DFT results

## β-MoGe2, r2SCAN-optimized geometry
r2SCAN + spin-orbit coupling results
ballistic conductance per area (across the (001) plane): 0.136 ×10¹⁵ S/m²
ballistic conductance per area (across the (100) plane): 0.111 ×10¹⁵ S/m²
ballistic conductance per area (across the (110) plane): 0.113 ×10¹⁵ S/m²
ballistic conductance per area (across the (101) plane): 0.129 ×10¹⁵ S/m²
ballistic conductance per area (across the (111) plane): 0.123 ×10¹⁵ S/m²

## LaCoAl4 intermetallic [Pmma, No. 51], r2SCAN-relaxed structure, b < c < a
r2SCAN + spin-orbit coupling results
ballistic conductance per area (across the (001) plane): 0.122 ×10¹⁵ S/m²
ballistic conductance per area (across the (100) plane): 0.119 ×10¹⁵ S/m²
ballistic conductance per area (across the (010) plane): 0.0996 ×10¹⁵ S/m²
ballistic conductance per area (across the (110) plane): 0.110 ×10¹⁵ S/m²
ballistic conductance per area (across the (101) plane): 0.128 ×10¹⁵ S/m²
ballistic conductance per area (across the (011) plane): 0.111 ×10¹⁵ S/m²

## Ni2VGa [Fm-3m], r2SCAN structure
PBEsol results
remark: the lattice has imaginary phonons at 295 K in one or more functionals
ballistic conductance per area (across the (001) plane): 0.664 ×10¹⁵ S/m²
ballistic conductance per area (across the (110) plane): 0.680 ×10¹⁵ S/m²
ballistic conductance per area (across the (111) plane): 0.701 ×10¹⁵ S/m²

## ScOsB2 (scandium osmium boride) [Pnma, No. 62], at the r2SCAN equilibrium geometry, lattice constants ordered b < a < c
PBEsol results
ballistic conductance per area (across the (111) plane): 0.256 ×10¹⁵ S/m²